a (11-20)-oriented H6 Mn1 Na1 Rb2 surface [#164] (11.9 Å film) was studied in PBEsol, where its net magnetization equals 0.20 μ_B/atom.
The (10-10) surface of NbMoCo4 [P-3m1] (12.1 Å film) was studied in PBEsol (remark: doubtful), where its net magnetization equals 0.21 μ_B/atom.
a (110)-oriented Cr1 Zn3 Zr4 surface [#123] (4.6 Å film) was studied in PBEsol, where its net magnetization equals 0.05 μ_B/atom.
A (110) thin film of Al2 Mn1 V1 (about 12 Å thick, with Si for the outermost Al) was studied in r2SCAN (remark: doubtful), where its net magnetization equals 0.14 μ_B/atom.
A (11-20) thin film of Co1 Cu3 Ni1 (about 7 Å thick, with Ir for the outermost Co) was studied in PBEsol, where its net magnetization equals 0.31 μ_B/atom.
Within HSE06, Ca1 Co4 In6 [#121] is found to have a net magnetization of 0.59 μ_B/atom.
a (10-10)-oriented Cr1 Ni5 surface [#189] (11.0 Å film) was studied in HISS, where its net magnetization equals 1.26 μ_B/atom.
The (11-20) surface of GdZnPO [R-3m] (9.7 Å film) was studied in HSE06, where its net magnetization equals 1.75 μ_B/atom.
Mn2 Rh1 Se8 V1 [#2] was studied in r²SCAN+rVV10, where its net magnetization equals 0.53 μ_B/atom.
Within LDA+SOC, a (001)-oriented rock-salt NpSe surface (11.4 Å film) is found to have a net magnetization of 1.67 μ_B/atom.
a (110)-oriented Co1 Ir4 surface [#87] (4.2 Å film) was studied in HSE06, where its net magnetization equals 1.31 μ_B/atom.
Within PBEsol, a (11-20) thin film of La1 Pd2 Sb2 Zr1 (about 9 Å thick (on the ordered crystal's own axes), with Gd for the outermost La) is found to have a net magnetization of 0.65 μ_B/atom.